First-principles data

compound	space group	system	functional	remark	result
3C-CSi	F4̄3m	migration of the N interstitial, path: the lowest for long-range travel, charge 0	r2SCAN	a rival form or path lies close; not checked against measurements	lowest principal value of the saddle's elastic dipole less the ground state's orientation average (positive if it expands the crystal) -20.1 eV; middle principal value of the saddle's elastic dipole less the ground state's orientation average (positive if it expands the crystal) -4.0 eV; highest principal value of the saddle's elastic dipole less the ground state's orientation average (positive if it expands the crystal) 11.4 eV
an isolated pair of neutral Br and Sn atoms	-	lowest electronic state found, relative to the separate atoms	scalar-relativistic ωB97M-V	not checked against measurements	interaction energy (2.2 Å apart) -2.665 eV
*RhCl(CO)₂ → *Rh(CO)₂ + *Cl on Rh(111) predosed with boron to 23.8 atoms nm⁻²	-	1.01 nm² surface supercell	rev-vdW-DF2	this method missed its lab check on clean surfaces' barriers; the layer has a lower arrangement that the search missed; the barrier may be too high, as the path starts above the reactants' lowest state; the saddle has no imaginary mode on a rigid slab; the surface itself rearranges; the layer rearranges into a lower form than its reference	energy of the transition state relative to the gas-phase reactant -3.68 eV; energy of the transition state less that on the clean surface, both relative to the gas -0.34 eV
beta-N₄Si₃	-	P on the N site (P_N), charge +2, on the N site with 3 Si at 1.73 Å, atom: N with 1 P at 1.85 Å and 3 Si at 1.92 Å, 1.8 Å from the defect	r2SCAN	-	Bader charge of N (ground state) -2.15 e; change in the Bader charge of N (from the perfect crystal) 0.16 e
transfer of one hydrogen atom from adsorbed Mo(NH₃)Br to the Mo/N-terminated β-Mo₂N(001) surface to leave adsorbed Mo(NH₂)Br	-	-	harmonic transition-state theory on r2SCAN+rVV10//rev-vdW-DF2	the same calculation in rev-vdW-DF2 missed its lab check on barriers; the program warned about an electronic state	log10 of the backward rate constant in s⁻¹ (300 °C, per site at unit coverages) -2.8
amorphous In-Ga-Zn oxide (In:Ga:Zn = 1:3:2)	-	Ga atom (bonded to 5 O; 3.92 Å from the defect) at an O vacancy holding two H (charge 0; as two H on metals; the missing O was bonded to 2 Ga and 1 Zn; nearest metals Ga at 1.9 Å, Ga at 2.0 Å, Zn at 2.2 Å, Ga at 3.1 Å and Ga at 3.2 Å)	r2SCAN	such values missed their lab check; a learned potential made the glass	quadrupole coupling C_Q of ⁷¹Ga 11.2 MHz; field-gradient asymmetry η 0.57
an O vacancy near the interface of amorphous HfO2 on amorphous Al2O3	-	0.9 Å into the amorphous Al2O3 from interface 1, total charge +2, reaction: H in the O vacancy + H on a nearby anion → the vacancy + H2	HISS	one path at one site in one model; not checked against measurements	reverse barrier 2.25 eV
interstitial hydrogen in amorphous InGaZnO₄	-	168-atom supercell, sample 7, E_F at the CBM, referenced to ½H₂	HISS	a learned potential made the glass; the activation energy is too high, to judge by measurements	lowest formation energy plus long-range migration barrier (charge +1) 0.45 eV
near-interface oxygen vacancy in a-HfO₂/a-InGaZn₄O₇	-	5.4 Å into the amorphous HfO2 from interface 1, total charge +1, reaction: H in the O vacancy → the vacancy + H on a nearby anion	r2SCAN + transition-state theory with a kT/h prefactor	one path at one site in one model; not checked against measurements	log10 of the zero-point-corrected forward rate per second (at 125 °C) -15.0; log10 of the zero-point-corrected forward rate per second (at 400 °C) -3.4; log10 of the zero-point-corrected reverse rate per second (at 125 °C) 10.3; log10 of the zero-point-corrected reverse rate per second (at 400 °C) 11.6
HfO₂(1̄11) (monoclinic, hydroxylated, 2.3 terminal OH nm⁻² + 2.3 bridging OH nm⁻²)	-	Cl atom (bonded to Si; accepting an H bond from O) of intact adsorbed SiCl4, adsorbed at an areal density of 0.76/nm²	PBEsol ΔSCF on r2SCAN+rVV10 geometries	not checked against measurements; at best metastable, as a reacted form is lower	core-level Cl 2p3/2 binding-energy shift (relative to Cl bonded to Si in gaseous SiCl4) -2.48 eV
amorphous In-Ga-Zn oxide (In:Ga:Zn = 5:1:6)	-	Zn atom (bonded to 4 O at 1.89 to 2.12 Å), defect-free, quenched sample 3	r2SCAN	such values missed their lab check; a learned potential made the glass	quadrupole coupling C_Q of ⁶⁷Zn 27.5 MHz; field-gradient asymmetry η 0.70
RhSi	Pnma	C on Si's site	RPBE	not checked against measurements	formation energy relative to that of C's most stable site (extreme Rh-rich limit, where a native defect costs no energy) 0.00 eV; formation energy relative to that of C's most stable site (extreme Si-rich limit, where a native defect costs no energy) 2.41 eV; formation energy relative to that of C's most stable site (chemical potentials midway between their two extremes) 0.03 eV
interstitial O₂ molecule in a-GaZnO with Ga:Zn = 1:2	-	charge -1, as a superoxide ion, with O bonded to Zn at 2.28 Å, and O bonded to Zn at 2.01 Å, Ga at 2.29 Å	r2SCAN	a learned potential made the glass	O-O bond length 1.332 Å; highest harmonic wavenumber of the defect's atoms, with the host held 1141 cm-1; mean Bader charge of that O -0.40 e
gas-phase reaction Co(iPr-fmd)3 → Co(iPr-fmd)2 + iPr-fmd	-	iPr-fmd: N,N'-diisopropylformamidinato	a collision-limit estimate on PBE0-D3(BJ)	not checked against measurements; the functionals disagree widely; at the collision or kT/h limit	log10 of an upper bound on the high-pressure rate constant in s⁻¹ (400 °C) 13.1
gas-phase dissociative electron attachment e⁻ + Fe(CO)4(CNMe) → Fe(CO)4⁻ + CNMe	-	CNMe: methyl isocyanide	B2GP-PLYP-D3(BJ)//ωB97X-D3(BJ)	not checked against measurements; the double hybrid and the other functionals disagree; spin-contaminated	thermochemical threshold energy at 0 K 1.51 eV
amorphous In-Ga-Zn oxide (In:Ga:Zn = 5:1:3)	-	In atom (bonded to 5 O; to 6 O without the defect; 2.35 Å from the defect) at an O vacancy (charge +2; the missing O was bonded to 2 In and 1 Zn; nearest metals Zn at 2.2 Å, In at 2.3 Å, In at 2.7 Å, Zn at 3.2 Å and In at 3.3 Å)	r2SCAN	such values missed their lab check, which had only other elements; a learned potential made the glass	quadrupole coupling C_Q of ¹¹⁵In 225 MHz; field-gradient asymmetry η 0.61
gas-phase reaction WO2I2 → WO2I + I	-	-	PBE0-D3(BJ)	-	W-I distance to the leaving ligand in the reactant 2.601 Å; total Wiberg-Mayer bond order to the leaving ligand 0.97; relaxed force constant of the bond that breaks 209 N/m; Bader charge on the leaving ligand in the reactant -0.35 e; electronic dissociation energy to unrelaxed fragments 357 kJ/mol
the gas-phase reaction SiMe3(OEt) → SiMe2(OEt) + Me	-	-	a collision-limit estimate on ωB97M(2)//PBE0-D3(BJ)	not checked against measurements	log10 of an upper bound on the high-pressure rate constant in s⁻¹ (200 °C) -24.8; log10 of an upper bound on the high-pressure rate constant in s⁻¹ (300 °C) -17.2; log10 of an upper bound on the high-pressure rate constant in s⁻¹ (400 °C) -11.8
gas-phase ligand exchange between RhCl(CO)₂ and SiH(CH₃)₃ to form RhH(CO)₂ and SiCl(CH₃)₃	-	-	CCSD(T)//ωB97X-D3(BJ)	not checked against measurements	reaction enthalpy at 298 K -28.3 kJ/mol
ZnSe	F-43m	slip by 1/6[11-2] on (111), in the glide set, with 2×10²⁰ free electrons per cm³	PBEsol on r2SCAN geometries	not checked against measurements	unstable stacking fault energy (relaxed only along the normal) 748 mJ/m²; fault energy after the whole slip (relaxed only along the normal) 21.5 mJ/m²
hexagonal-phase La₂O₃(0001) hydroxylated to 10.0 OH groups/nm²	-	inhibitor layer of (dimethylamino)trimethylsilane (bound by SiMe3(NMe2) + H* → SiC3H9* + C2H7N), 1.20 nm² surface unit cell	rev-vdW-DF2//r2SCAN+rVV10	r2SCAN+rVV10 missed its lab check on layers' densities and losses; the slab has a lower form; this layer may not form	saturation coverage (until sites run out or further molecules gain over 0.5 eV less than the first) 2.5 molecules per nm²
Mo(C₂H₄)Cl₃ adsorbed on the Mo(110) surface	-	-	r2SCAN+rVV10//rev-vdW-DF2	the same calculation in rev-vdW-DF2 missed its lab check	formation energy (against Mo(s), CH4(g), HCl(g) and H2(g)) -4.11 eV
SiF₃I* → SiF₂I* + F* on Co/Si-terminated CoSi(100)	-	-	rev-vdW-DF2	this method missed its lab check; the path may rise further; only an estimate, as no saddle converged	activation barrier from the adsorbed reactant 0.71 eV; energy of the transition state relative to the gas-phase reactant -0.03 eV
Cu	Fm-3m	vanadium (V, which isn't a vacancy) on Cu's site	PBEsol	-	local moment on the solute 1.5 μB; change in the total moment from the defect 2.3 μB
single Rh atom on freestanding 1H-MoS₂ monolayer with an S divacancy formed by removing the top and bottom S atoms of one column	-	-	RPBE on r2SCAN+rVV10 geometries	the same calculation in r2SCAN+rVV10 missed its lab check	binding energy (at its deepest site, against the free atom, positive if bound) 3.82 eV; energy relative to the free atom (at the transition state for passing through) -0.72 eV; energy relative to an adatom on the pristine sheet (at its deepest site) -1.46 eV; energy relative to an adatom on the pristine sheet (at the transition state for passing through) 1.63 eV
one Cl atom replacing one O atom in amorphous In-Ga-Zn oxide (In:Ga:Zn atomic ratio 2:1:1)	-	charge -1, as a chloride ion, with two electrons trapped near it, with Cl bonded to Ga at 2.27 Å, Zn at 2.51 Å, In at 2.57 Å	r2SCAN	a learned potential made the glass; in a larger cell the conduction band may take its electrons	highest harmonic wavenumber of the defect's atoms, with the host held 313 cm-1; Bader charge of that Cl -0.64 e
amorphous In-Ga-Zn oxide (In:Ga:Zn = 1:2:1)	-	O atom (bonded to 1 In, 1 Ga and 2 Zn; 3.91 Å from the defect) at an O vacancy holding one H (charge +1; as H on metal; the missing O was bonded to 1 In, 1 Ga and 1 Zn; nearest metals Ga at 1.8 Å, In at 2.1 Å, Zn at 2.5 Å, Ga at 2.8 Å and Zn at 3.4 Å)	LAK on r2SCAN geometries	such values missed their lab check; a learned potential made the glass	quadrupole coupling C_Q of ¹⁷O 1.30 MHz
IrSi	Pnma	free-standing 0.55 nm thick (100) film, 6 atomic layers, both faces Si-terminated and cut 1.00 Å above the next Ir layer, 300 K, current along [010]	PBEsol + non-self-consistent spin-orbit coupling on rescaled r2SCAN geometries	not checked against measurements	ballistic conductance per width 3.22 G₀/nm; ballistic conductance per cross-sectional area 0.452 ×10¹⁵ S/m²; ratio to the bulk's ballistic conductance per area 0.664; ratio to the bulk's conductivity (at the same constant relaxation time) 0.406
bare TiO₂ anatase (101) surface	-	surface O atom (bonded to H and 2 Ti; level with the adsorbate-free surface's top heavy atom) beside reacted hexafluoroacetylacetone (enol) (split into C5HF6O2 (on Ti) and H (on O)), adsorbed at an areal density of 0.86/nm²	r2SCAN on r2SCAN+rVV10 geometries	other products may be lower	Bader charge of O (ground state) -1.25 e; Bader charge of O (with the core hole, counting its charge) -0.80 e
Si(110), with one H on each top Si atom	-	MoO2Cl2 adsorbed, 1.25 nm² cell	transition-state theory on optB88-vdW//r2SCAN+rVV10	not checked against measurements	log10 of the rate constant of molecular desorption in s⁻¹ (150 °C) 12.3
monoclinic Ga₂O₃	-	Sb on the Ga site (Sb_Ga), octahedral Ga position, charge q = 0, isotropic average	HSE06 (partly with r2SCAN force constants) + T-matrix and Boltzmann transport	the same calculation in r2SCAN missed its lab check	lattice thermal conductivity at 300 K (1e17 defects/cm³) 16.2 W/(m K); lattice thermal conductivity at 300 K (1e18 defects/cm³) 16.2 W/(m K); lattice thermal conductivity at 300 K (1e19 defects/cm³) 15.5 W/(m K); lattice thermal conductivity at 300 K (1e20 defects/cm³) 12.5 W/(m K); lattice thermal conductivity at 300 K (1e21 defects/cm³) 6.83 W/(m K)
amorphous In-Ga-Zn-O (In:Ga:Zn = 2:1:2)	-	O atom (neighbours Ga at 1.95 Å (which has 4 O), Zn at 2.09 Å (4 O), In at 2.13 Å (5 O), In at 2.28 Å (6 O); 2.47 Å from the defect) at an O vacancy (charge +2; the missing O was bonded to 3 In; nearest metals In at 2.2 Å, In at 2.9 Å, In at 3.0 Å, Zn at 3.1 Å and Ga at 3.6 Å), broadening of 1 eV, energy axis shifted so the ZnO peak matches experiment	r2SCAN with half a core hole	such values missed their lab check; a learned potential made the glass	onset of the O K-edge absorption (where the cross-section reaches 0.25 Mb) 531.92 eV; centroid of the O K-edge absorption (over 528 to 548 eV) 538.50 eV; peak energy of the O K-edge absorption (1st of 2 peaks) 535.7 eV; peak energy of the O K-edge absorption (2nd of 2 peaks) 537.9 eV